{"compound": "a Ga vacancy near the interface of Al2O3 on As-terminated In0.5Ga0.5As(001)", "system": "5.4 Å into the In0.5Ga0.5As from interface 2, the lower As-terminated (001) face of In0.5Ga0.5As against Al2O3, at a site bonded to 4 As, Fermi level at the VBM of In0.5Ga0.5As, against α-Ga", "method": "HSE06", "remark": "one site in one model; the defect moves or rebonds away from this site; not converged with the cell's size; a hybrid's energy for a metal is a doubtful reference; not checked against measurements", "defect formation energy in charge state +1 [eV]": 2.31}
{"compound": "adsorbed Ir(CO)₃ on Ir(111) with preadsorbed CH₃C at 6.2 per nm²", "system": "supercell area of 1.61 nm²", "method": "r2SCAN+rVV10//rev-vdW-DF2", "remark": "the same calculation in rev-vdW-DF2 missed its lab check on clean surfaces", "formation energy referenced to solid Ir and gas-phase CH₄, H₂O and H₂ [eV]": 4.87}
{"compound": "silicon vacancy close to the Si(001)/Al₂O₃ interface", "system": "0.2 Å into the Si from interface 1, the upper (001) face of Si against Al2O3, at a site bonded to 2 O + 2 Si, Fermi level at the VBM of Si, against Si", "method": "r2SCAN", "remark": "one site in one model; includes a wider rearrangement of the stack; the carrier is trapped on other atoms nearby; its rebonding leaves an atom further out short of a bond; not checked against measurements", "defect formation energy in charge state -2 [eV]": 3.47}
{"compound": "Ga-vacancy defect near the interface of a pseudomorphically strained Al₀.₂₅Ga₀.₇₅N epilayer on GaN(0001)", "system": "4.2 Å into the GaN from interface 2, the N face, (000-1), of GaN against Al0.25Ga0.75N, at a site bonded to 4 N, Fermi level at the VBM of GaN, against α-Ga", "method": "r2SCAN", "remark": "one site in one model; the defect moves or rebonds away from this site; not checked against measurements", "defect formation energy in charge state +4 [eV]": 7.50, "defect formation energy in charge state +2 [eV]": 7.44}
{"compound": "substitutional F on the O site in amorphous In-Ga-O (In:Ga = 1:5)", "system": "on a threefold O site with Ga (1.84, 1.87 Å) and In (2.09 Å) neighbors in the defect-free host, Fermi energy at the conduction band edge, with respect to ½F₂ and ½O₂", "method": "DD-PBE0", "remark": "a learned potential made the glass; not checked against measurements; one site in one model; includes a lasting rearrangement of the glass", "formation energy in charge state +1 [eV]": -0.39}
{"compound": "Ge on Si's site near the interface of pseudomorphic Si0.5Ge0.5 on Si(001)", "system": "2.0 Å into the Si from interface 1, at a site bonded to 4 Si, Fermi level at the VBM of Si0.5Ge0.5, against Ge and Si", "method": "HSE06", "remark": "one site in one model; not checked against measurements", "defect formation energy in charge state 0 [eV]": 0.03}
{"compound": "oxygen in place of carbon close to where SiO₂ meets the polar surfaces of the 4H polytype of SiC", "system": "0.5 Å into the 4H-SiC from interface 1, the Si face, (0001), of 4H-SiC against SiO2, at a site bonded to 4 Si, Fermi level at the VBM of 4H-SiC, against O2 molecules and graphite", "method": "r2SCAN", "remark": "one site in one model; its depth differs with its charge; not checked against measurements", "defect formation energy in charge state +1 [eV]": -2.27}
{"compound": "missing oxygen atom in amorphous In-W oxide with an In-to-W atomic ratio of 14:1", "system": "mean over sites, EF = Ec, versus ½O₂", "method": "DD-PBE0", "remark": "a learned potential made the glass; not checked against measurements; single trapped electrons weren't searched, and may be lower in hybrids", "formation energy in charge state +2 [eV]": 2.60}
{"compound": "Rh(cyclo[C(CHCH3)CHCHCHCH])(cod) adsorbed on Rh(100)", "system": "cod: 1,5-cyclooctadiene", "method": "rev-vdW-DF2", "remark": "this method missed its lab check; an adsorbate's ring lies on the surface, and has nearly left its metal; some starts fell apart, so it may be short-lived", "formation energy, ΔE_form, using solid Rh, CH₄ gas and H₂ gas as references [eV]": 11.51}
{"compound": "Ta(CH₂) adsorbed on (101̄1)-oriented ε-TaN terminated by nitrogen atoms", "method": "RPBE//rev-vdW-DF2", "remark": "the same calculation in rev-vdW-DF2 missed its lab check", "formation energy, ΔE_form, using solid Ta, CH₄ gas and H₂ gas as references [eV]": 1.74}
{"compound": "substitutional F on the O site in amorphous Ga-Zn-O (Ga:Zn = 2:1)", "system": "on a threefold O site with Ga (1.82, 1.95 Å) and Zn (1.98 Å) neighbors in the defect-free host, Fermi energy at the conduction band edge, with respect to ½F₂ and ½O₂", "method": "r2SCAN", "remark": "a learned potential made the glass; not checked against measurements; one site in one model; includes a lasting rearrangement of the glass", "formation energy in charge state -1 [eV]": 0.35}
{"compound": "atomic H adsorbed on Ni/Si-terminated NiSi(111) precovered with 1.3 (EtCp) per nm²", "system": "supercell area of 1.54 nm²", "method": "r2SCAN+rVV10//rev-vdW-DF2", "remark": "the same calculation in rev-vdW-DF2 missed its lab check on clean surfaces", "formation energy with H₂(g) as the reference state [eV]": -0.75}
{"compound": "SiH2CH3 adsorbed on Si-terminated C54-TiSi2(111) precovered with 3.7 N(CH3)2 per nm²", "system": "1.36 nm² cell", "method": "RPBE//rev-vdW-DF2", "remark": "the same calculation in rev-vdW-DF2 missed its lab check on clean surfaces", "formation energy taking CH₄(g), SiH₄(g) and H₂(g) as reference states [eV]": 1.27, "change in adsorption energy relative to the clean surface (positive = weaker binding) [eV]": 0.93}
{"compound": "O_i point defect near the interface of a-Al₂O₃ on a-SiO₂", "system": "z = 5.5 Å into a-Al₂O₃ (z = 0 at interface 2), nearest bonded atoms 1 O at q = +2 and 2 Al at q = -2, εF = ε_VBM of a-Al₂O₃, μ set by molecular O₂", "method": "HSE06", "remark": "one site in one model; the defect moves or rebonds away from this site; its depth differs with its charge; not checked against measurements", "defect formation energy in charge state -1 [eV]": 3.15}
{"compound": "SiH₂CH₃ adsorbed on Si-terminated PtSi(011) (b < a < c) precovered with 6.3 Cl nm⁻²", "system": "supercell area of 1.58 nm²", "method": "optB88-vdW//rev-vdW-DF2", "remark": "the same calculation in rev-vdW-DF2 missed its lab check on clean surfaces; the surface itself rearranges", "formation energy taking CH₄(g), SiH₄(g) and H₂(g) as reference states [eV]": -0.01, "change in adsorption energy relative to the clean surface (positive = weaker binding) [eV]": 0.79}
{"compound": "Ge vacancy near the SiO₂/strained Si₀.₅Ge₀.₅(001) interface (in-plane lattice parameter of Si)", "system": "depth 9.0 Å into Si₀.₅Ge₀.₅ measured from interface 2, site with 2 Ge and 2 Si bonding partners, Fermi energy at the Si₀.₅Ge₀.₅ VBM, μ_Ge referenced to Ge", "method": "HISS", "remark": "one site in one model; not converged with the cell's size; not checked against measurements", "defect formation energy in charge state -1 [eV]": 4.43}
{"compound": "Ni(CH3CH(CH3)NC(CH3)NC(CH3)CH3) adsorbed on Al-terminated NiAl(100)", "method": "RPBE//rev-vdW-DF2", "remark": "the same calculation in rev-vdW-DF2 missed its lab check", "formation energy referenced to solid Ni and gas-phase CH₄, NH₃ and H₂ [eV]": 7.41}
{"compound": "Al(CH3)2 adsorbed on Al-terminated RuAl(100) precovered with 2.5 Me-amd per nm²", "system": "1.61 nm² cell, Me-amd: N,N'-dimethylacetamidinate", "method": "r2SCAN+rVV10//rev-vdW-DF2", "remark": "the same calculation in rev-vdW-DF2 missed its lab check on clean surfaces", "formation energy, ΔE_form, using solid Al, CH₄ gas and H₂ gas as references [eV]": 0.93}
{"compound": "CH₂OH on Ru(0001) with 1.3 cod nm⁻² preadsorbed", "system": "1.59 nm² cell, cod: 1,5-cyclooctadiene", "method": "RPBE//rev-vdW-DF2", "remark": "the same calculation in rev-vdW-DF2 missed its lab check on clean surfaces", "formation energy taking CH₄(g), H₂O(g) and H₂(g) as reference states [eV]": 1.85}
{"compound": "one Cl atom replacing one O atom in a-InGaZnO₄", "system": "½Cl₂ and ½O₂ reservoirs, electron chemical potential at the CBM, O site with Ga/Zn/In bonds of 1.86/1.97/2.21 Å in the defect-free cell", "method": "HSE06", "remark": "a learned potential made the glass; not checked against measurements; one site in one model; includes a lasting rearrangement of the glass", "formation energy in charge state +1 [eV]": 1.98}
{"compound": "H interstitial defect in the vicinity of the orthorhombic HfO₂(100)/a-SiO₂ interface", "system": "1.0 Å into the amorphous SiO2 from interface 2, bonded to 1 O at charge +1, bonded to 1 Hf + 1 Si at charge -1, Fermi level at the VBM of orthorhombic HfO2, against H2 molecules", "method": "HISS", "remark": "one site in one model; the H stays a proton, with its electrons on the stack's own atoms; not checked against measurements", "defect formation energy in charge state 0 [eV]": 1.08}
{"compound": "Al(N(CH3)2) adsorbed on Al/Rh-terminated RhAl(110) precovered with 11.9 Al per nm²", "system": "supercell area of 1.01 nm²", "method": "optB88-vdW//rev-vdW-DF2", "remark": "the same calculation in rev-vdW-DF2 missed its lab check on clean surfaces", "formation energy referenced to solid Al and gas-phase CH₄, NH₃ and H₂ [eV]": 0.50, "change in adsorption energy relative to the clean surface (positive = weaker binding) [eV]": 0.70}
{"compound": "Al(CH₃)F adsorbed on the (101̄1) facet of Ni₂Al₃ with Al as the terminating layer", "method": "optB88-vdW//rev-vdW-DF2", "remark": "the same calculation in rev-vdW-DF2 missed its lab check", "formation energy referenced to solid Al and gas-phase CH₄, HF and H₂ [eV]": -2.09}
{"compound": "O vacancy near the interface of SiO₂ on Si-strained Si₀.₇₅Ge₀.₂₅(110)", "system": "in a-SiO₂, 0.7 Å from interface 1, site bonded to 2 Si, EF at the Si₀.₇₅Ge₀.₂₅ VBM, referenced to molecular O₂", "method": "r2SCAN", "remark": "one site in one model; not checked against measurements", "defect formation energy in charge state 0 [eV]": 5.07}
{"compound": "interstitial O close to the interface of Al₂O₃ on the Ga-terminated (001) surface of GaAs", "system": "0.7 Å into the GaAs from interface 2, the lower cation-terminated (001) face of GaAs against Al2O3, bonded to 4 Al at charge 0, bonded to 2 Al at charge -2, Fermi level at the VBM of GaAs, against O2 molecules", "method": "HISS", "remark": "one site in one model; the defect moves or rebonds away from this site; not checked against measurements", "defect formation energy in charge state 0 [eV]": -1.87}
{"compound": "cyclo[C(CH2O)CHCHCHCH] adsorbed on Pt(111)", "method": "optB88-vdW//rev-vdW-DF2", "remark": "the same calculation in rev-vdW-DF2 missed its lab check", "formation energy taking H₂O(g), CH₄(g) and H₂(g) as reference states [eV]": 6.08}
{"compound": "O-site N near the a-HfO₂/a-InGaZn₄O₇ interface", "system": "2.9 Å into the amorphous InGaZn4O7 from interface 2, at a site bonded to 1 Ga + 3 Zn, Fermi level at the VBM of amorphous InGaZn4O7, against N2 molecules and O2 molecules", "method": "r2SCAN", "remark": "one site in one model; includes a wider rearrangement of the stack; not converged with the cell's size; its depth differs with its charge; not checked against measurements", "defect formation energy in charge state +5 [eV]": -0.54, "defect formation energy in charge state +4 [eV]": -0.38, "defect formation energy in charge state +3 [eV]": 0.81, "defect formation energy in charge state +2 [eV]": 2.26, "defect formation energy in charge state +1 [eV]": 3.37}
{"compound": "O vacancy near the interface of Hf₀.₅Zr₀.₅O₂ on SiO₂ on Si(001)", "system": "3.6 Å into the amorphous Hf0.5Zr0.5O2 from interface 2, the first interface of SiO2 with Hf0.5Zr0.5O2, at a site bonded to 1 Hf + 3 Zr, Fermi level at the VBM of Si, against O2 molecules", "method": "HSE06", "remark": "one site in one model; the defect moves or rebonds away from this site; not converged with the cell's size; a lower structure may be missing; not checked against measurements", "defect formation energy in charge state +2 [eV]": 2.81}
{"compound": "atomic H adsorbed on Si-terminated Mo3Si(110) precovered with 11.1 C per nm²", "system": "1.35 nm² cell", "method": "rev-vdW-DF2", "remark": "this method missed its lab check on clean surfaces; the surface itself rearranges; the layer rearranges into a lower form than its reference; may include a further rebuilding of the surface", "formation energy with H₂(g) as the reference state [eV]": -0.37, "change in adsorption energy relative to the clean surface (positive = weaker binding) [eV]": -0.28}
{"compound": "HfCp2(NH)Cl adsorbed on Hf/N-terminated HfN(100)", "method": "r2SCAN+rVV10//rev-vdW-DF2", "remark": "the same calculation in rev-vdW-DF2 missed its lab check", "ΔEf (vs. Hf(s), CH₄(g), HCl(g), NH₃(g), H₂(g)) [eV]": 5.81}
{"compound": "an O vacancy in amorphous In-Si oxide (In:Si = 14:1)", "system": "mean over sites, Fermi level at the conduction band minimum, against ½O2", "method": "HSE06", "remark": "a learned potential made the glass; not checked against measurements; some of its traps are shallow in r2SCAN, and may ionise in a larger cell", "formation energy in charge state 0 [eV]": 3.37}
{"compound": "atomic H coadsorbed with a pre-existing Ni adlayer (13.0 atoms nm⁻²) on Si-terminated NiSi₂(111)", "system": "supercell area of 1.15 nm²", "method": "r2SCAN+rVV10//rev-vdW-DF2", "remark": "the same calculation in rev-vdW-DF2 missed its lab check on clean surfaces", "formation energy with H₂(g) as the reference state [eV]": -0.29, "change in adsorption energy relative to the clean surface (positive = weaker binding) [eV]": 0.13}